Simulation summary

Compound & Case & Theory & Remark & Result \\
\hline
Cl-covered α-cristobalite SiO2(101) (Cl coverage 4.9 nm⁻²) & bis(cyclopentadienyl)ruthenium adsorbed, in-plane cell area 1.63 nm², pressure of the gas 10 Pa & transition-state theory on optB88-vdW//r2SCAN+rVV10 & not checked against measurements & log10 of the equilibrium site occupancy (fraction of sites) by the intact molecule at 250 °C, neglecting reactions -7.2 \\
molybdenum (110) surface with an ordered (2×1) oxygen adlayer in three-fold hollows at half-monolayer coverage & tricarbonyl(trimethylenemethane)ruthenium adsorbed on a full inhibitor layer of (dimethylamino)trimethylsilane (bound by SiMe3(NMe2) → SiC3H9* + C2H6N*; 1.1 per nm²), in-plane cell area 1.82 nm², pressure of the gas 10 Pa & transition-state theory on rev-vdW-DF2//r2SCAN+rVV10 & not checked against measurements; with estimated vibrations & log10 of the equilibrium site occupancy (fraction of sites) by the intact molecule at 250 °C, neglecting reactions -9.2 \\
(0001) face of beta-Si3N4 with a mixed termination of 6.0 Cl and 6.0 NH per square nanometre & reaction N-H* + RuCp2 → N-Ru(C5H5)* + CpH (RuCp2 = bis(cyclopentadienyl)ruthenium), in-plane cell area 1.50 nm², pressure of the gas 10 Pa & transition-state theory on optB88-vdW//r2SCAN+rVV10 & r2SCAN+rVV10 missed its lab check on sticking probabilities; a higher saddle may lie on the way & log10 of the net rate per site in s⁻¹ at 150 °C, ignoring competing reactions -47.6; log10 of the net rate per site in s⁻¹ at 250 °C, ignoring competing reactions -38.4; log10 of the net rate per site in s⁻¹ at 350 °C, ignoring competing reactions -32.2; log10 of the net rate per site in s⁻¹ at 450 °C, ignoring competing reactions -27.6 \\
TiN(111), with a full layer of O in the places of the next N, and H on one O in three versus amorphous SiO2 with 4.1 OH per nm² & initial uptake of bis(acetylacetonato)dicarbonylruthenium with no inhibitor, precursor at 10 Pa & transition-state theory on rev-vdW-DF2//r2SCAN+rVV10 (no better than guessing on published processes) & this method missed its lab check on sticking probabilities; first steps on ideal surfaces, not a film's selectivity; one patch of a glass that a learned potential made; the slab has a lower form; this approach missed its lab check on selectivity; uptake on SiO2 is rough; uptake on oxidised TiN is rough & decades of uptake selectivity, oxidised TiN over SiO2, at 250 °C 0.7; decades of uptake selectivity, oxidised TiN over SiO2, at 350 °C -0.7 \\
bare TiN(100) & tricarbonyl(trimethylenemethane)ruthenium adsorbed on a full inhibitor layer of phenylphosphonic acid (bound by PhPO3H2 → PC6H6O3* + ½ H2; 4.5 per nm²), less one molecule per cell,, 1.78 nm² cell & optB88-vdW//r2SCAN+rVV10 & not checked against measurements & adsorption energy of the intact molecule, negative when bound -0.74 eV \\
clean Co(0001) & reaction CoCp(CO)2 → Co(C5H5)(CO)* + CO* (CoCp(CO)2 = dicarbonyl(cyclopentadienyl)cobalt) at a full inhibitor layer of aniline (bound by aniline → C6H6N* + ½ H2; 2.0 per nm²), less one molecule per cell,, in-plane cell area 1.47 nm², pressure of the gas 10 Pa & transition-state theory on optB88-vdW//r2SCAN+rVV10 & not checked against measurements; from a constrained structure, not a true saddle; with estimated vibrations & Arrhenius activation energy of the reaction from the adsorbed state at 250 °C 0.06 eV; decadic logarithm of the rate coefficient in s⁻¹ for reaction out of the adsorbed state at 250 °C 12.5; log10 of the reverse rate constant in s⁻¹ at 250 °C 5.8; log10 of the fraction of impinging molecules that react at 250 °C 0.0 \\
bare C54-TiSi2(001) & reaction C4H10O3P* + H2O → BuPO3H2 + OH* at a full inhibitor layer of butylphosphonic acid (bound by BuPO3H2 → PC4H10O3* + H*; 3.8 per nm²), 1.57 nm² cell, gas at 10 Pa & transition-state theory on r2SCAN+rVV10 & this method missed its lab check on layers' densities and losses; the saddle may be that of another motion; the slab has a lower form & log10 of the reverse rate constant in s⁻¹ at 250 °C 12.3; log10 of the fraction of impinging molecules that react at 250 °C -23.1 \\
amorphous Si2N2O slab bearing NH2 (1.7 nm⁻²), OH (3.4 nm⁻²) and NH (3.4 nm⁻²) & reaction O-H* + Ru(PhEt)(Et-chd) → O-Ru(Et-chd)(PhEt·H)* (Ru(PhEt)(Et-chd) = (1-ethyl-1,4-cyclohexadiene)(ethylbenzene)ruthenium), supercell area of 1.18 nm² & rev-vdW-DF2//r2SCAN+rVV10 & r2SCAN+rVV10 missed its lab check on barriers; a higher saddle may lie on the way; a lower path may exist; an unconfirmed saddle; crowded by its periodic images; its edge-sharing tetrahedra may be unusually reactive; one patch of a glass that a learned potential made; the slab has a lower form & surface reaction barrier starting from the adsorbed state 1.51 eV; E_TS relative to the separated reactants 0.67 eV \\
amorphous MoO3 with 4.1 OH per nm² (a model of molybdenum's native oxide) & reaction Ru(EtCp)2 → C14H17Ru* + H* (by C-H scission; Ru(EtCp)2 = bis(ethylcyclopentadienyl)ruthenium) at a full inhibitor layer of ethanol (bound by EtOH + OH* → C2H5O* + H2O; 3.4 per nm²), less one molecule per cell,, 1.46 nm² cell, gas at 10 Pa & transition-state theory on optB88-vdW//r2SCAN+rVV10 & not checked against measurements; from a constrained structure, not a true saddle; its electronic state is in doubt; one patch of a glass that a learned potential made; with estimated vibrations & log10 of the reverse rate constant in s⁻¹ at 250 °C 0.5 \\
non-crystalline HfO2 with 6.7 surface OH groups per square nanometer & reaction FC6H4NH2* → FC6H4NH2 at a full inhibitor layer of FC6H4NH2 (bound by FC6H4NH2 + OH* → C6H5NF* + H2O; 3.3 per nm²), supercell area of 1.19 nm² & r2SCAN+rVV10 & one patch of a glass that a learned potential made; the saddle may be that of another motion & d_TS(N–Hf) of the bond cleaved in the reaction 3.49 Å; minimum possible magnitude of the transition state's imaginary frequency 42 cm-1; zero-point energy change from the reactant state to the transition state -0.04 eV \\
native-oxide model for ruthenium consisting of a disordered RuO2 layer on Ru(0001) with 3.8 OH per square nanometre & reaction C2H3O2* → C2H3O* + O* at a full inhibitor layer of acetic acid (bound by AcOH + OH* → C2H3O2* + H2O; 3.8 per nm²), supercell area of 1.57 nm² & r2SCAN+rVV10 & one patch of a glass that a learned potential made & d_TS(C–O) of the bond cleaved in the reaction 1.92 Å; minimum possible magnitude of the transition state's imaginary frequency 276 cm-1 \\
amorphous Ta2O5 with 4.7 OH per nm², functionalized by Mo(C6H6)2 through O-H* + Mo(C6H6)2 → O-Mo(C6H6)(C6H6·H)* & H2 adsorbed, supercell area of 1.27 nm² & transition-state theory on rev-vdW-DF2//r2SCAN+rVV10 & not checked against measurements; one patch of a glass that a learned potential made; the slab has a lower form & common logarithm of k_des in s⁻¹ for the molecularly adsorbed species leaving intact at 150 °C 12.7; common logarithm of k_des in s⁻¹ for the molecularly adsorbed species leaving intact at 250 °C 12.7; common logarithm of k_des in s⁻¹ for the molecularly adsorbed species leaving intact at 350 °C 12.7; common logarithm of k_des in s⁻¹ for the molecularly adsorbed species leaving intact at 450 °C 12.6 \\
clean Cu(111) & reaction Ru(tmm)(CO)3 → Ru(tmm)(CO)2* + CO* (Ru(tmm)(CO)3 = tricarbonyl(trimethylenemethane)ruthenium) at a full inhibitor layer of iodoethane (bound by EtI → C2H5* + I*; 2.7 per nm²), less one molecule per cell,, supercell area of 1.48 nm² & r2SCAN+rVV10 & not checked against measurements; the inhibitors move aside, over an unknown barrier & E_TS(inhibited) − E_TS(uninhibited), each at its best site 0.04 eV \\
bare W(110) & AlCl3 adsorbed on a full inhibitor layer of butanethiol (bound by BuSH → C4H9S* + ½ H2; 6.1 per nm²), 1.48 nm² cell & r2SCAN+rVV10 & not checked against measurements & adsorption energy of the intact molecule, negative when bound -0.43 eV \\
uncovered WC(0001) terminated by W & reaction Ru(dmbd)(CO)3 → Ru(dmbd)(CO)2* + CO* (Ru(dmbd)(CO)3 = tricarbonyl(2,3-dimethylbutadiene)ruthenium), supercell area of 0.88 nm² & RPBE//r2SCAN+rVV10 & r2SCAN+rVV10 missed its lab check on barriers; a lower path may exist; other bonds change too & surface reaction barrier starting from the adsorbed state 0.82 eV; E_TS relative to the separated reactants -1.67 eV \\
clean Rh(111) & MoO2Cl2 adsorbed on a full inhibitor layer of aniline (bound by aniline → C6H6N* + ½ H2; 3.0 per nm²), supercell area of 0.99 nm² & r2SCAN+rVV10 & r2SCAN+rVV10's magnetism here may be an artefact & shortest distance from the molecule's O to an inhibitor's H 2.25 Å; shortest distance from the molecule's Cl to an inhibitor's H 2.35 Å; shortest distance from the molecule's Mo to an inhibitor's N 2.33 Å; Δz of the precursor's Mo from the undisturbed layer's top heavy atom, positive above it -0.9 Å; Bader net charge of the adsorbate -0.29 e \\
Si0.5Ge0.5(100)-(2×1) slab with one Cl adsorbed on each atom of the surface dimers & reaction Cl* + PH2(tBu) → PH(tBu)* + HCl (PH2(tBu) = (tert-butyl)phosphine), supercell area of 1.22 nm² & rev-vdW-DF2//r2SCAN+rVV10 & not checked against measurements; one random arrangement of the alloy & overall energy change of reaction from isolated reactants to isolated products 0.09 eV \\
model of the native oxide film on cobalt, wurtzite CoO(0001) with bridging OH at a surface density of 5.7 nm⁻² & reaction O-H* + HfCp2Me2 → O-Hf(C5H5)2Me* + CH4 (HfCp2Me2 = bis(cyclopentadienyl)dimethylhafnium), supercell area of 1.40 nm² & optB88-vdW//r2SCAN+rVV10 & not checked against measurements; this method nearly closes the oxide's gap & ΔE_r for forming the adsorbed products from the non-interacting reactants -2.29 eV; overall energy change of reaction from isolated reactants to isolated products -2.01 eV; energy of the separated products relative to the separated reactants, with surface annealing -2.46 eV; energy cost of desorbing the volatile by-product 0.28 eV \\
clean Ru(0001) & reaction TiBr4 → TiBr3* + Br* at a full inhibitor layer of (dimethylamino)trimethylsilane (bound by SiMe3(NMe2) → SiC5H14N* + ½ H2; 1.9 per nm²), in-plane cell area 1.57 nm², pressure of the gas 10 Pa & transition-state theory on optB88-vdW//r2SCAN+rVV10 & not checked against measurements; from a constrained structure, not a true saddle; the inhibitors move aside, over an unknown barrier; the top may be a constrained point on the way into the layer; with estimated vibrations & log10 of the reverse rate constant in s⁻¹ at 400 °C -1.0 \\
hydroxylated monoclinic ZrO2(-111), with 4.5 bridging OH per nm², carrying the product of O-H* + Ru(cymene)(chd) → O-Ru(cymene)(chd·H)* & reaction Ru(cymene)(chd·H)* + H2 → Ru(chd·H)(H2)* + cymene (with the co-reactant's H-H bond parted), supercell area of 1.33 nm² & optB88-vdW//r2SCAN+rVV10 & not checked against measurements; a higher saddle may lie on the way; a lower path may exist; the saddle covers only part of the step & surface reaction barrier starting from the adsorbed state 0.67 eV; E_TS relative to the separated reactants 0.56 eV \\
non-crystalline Al2O3 with 7.2 surface OH groups per square nanometer & MoCl5 adsorbed on a full inhibitor layer of FC6H4NH2 (bound by FC6H4NH2 + OH* → C6H5NF* + H2O; 3.6 per nm²), less one molecule per cell,, supercell area of 1.11 nm² & transition-state theory on rev-vdW-DF2//r2SCAN+rVV10 & not checked against measurements; one patch of a glass that a learned potential made; the slab has a lower form; with estimated vibrations & common logarithm of k_des in s⁻¹ for the molecularly adsorbed species leaving intact at 250 °C 11.7 \\
adsorbate-free (111) surface of CoSi2 whose outermost trilayer is Si-Co-Si & reaction HfCl4 → HfCl3* + Cl* at a full inhibitor layer of aniline (bound by aniline → C6H6N* + H*; 3.6 per nm²), less one molecule per cell,, in-plane cell area 1.10 nm², pressure of the gas 10 Pa & transition-state theory on rev-vdW-DF2//r2SCAN+rVV10 & not checked against measurements; an unconfirmed saddle; with estimated vibrations & Arrhenius activation energy of the reaction from the adsorbed state at 250 °C 0.21 eV; decadic logarithm of the rate coefficient in s⁻¹ for reaction out of the adsorbed state at 250 °C 11.1; log10 of the reverse rate constant in s⁻¹ at 250 °C 10.8; log₁₀ of the forward reaction rate per surface site (s⁻¹) at 250 °C, back reaction ignored 4.1 \\
bare Pt(111) & reaction C4H7O* + H2O → butanal + OH* at a full inhibitor layer of butanal (bound by butanal → C4H7O* + ½ H2; 5.4 per nm²), 1.67 nm² cell & r2SCAN+rVV10 & - & q_Bader of the reacting Pt atom at the transition state 0.02 e; q_Bader of the reacting C atom at the transition state 0.94 e; q_Bader of the reacting O atom at the transition state -1.04 e; q_Bader of the reacting H atom at the transition state 0.16 e \\